DFT results

Al₆PSb₅ in Pmmm, at 6 GPa; PET-OMat-S (machine-learned potential); volume 19.7 Å³ per atom
CdPbSeTe in P4/nmm; DFT-r2SCAN; volume 29.6 Å³ per atom
NbRu₄Al₃ in Cmmm; DFT-HSE06; volume 13.7 Å³ per atom
CdMnAu₂ in Fm3̄m; DFT-PBEsol; volume 17.0 Å³ per atom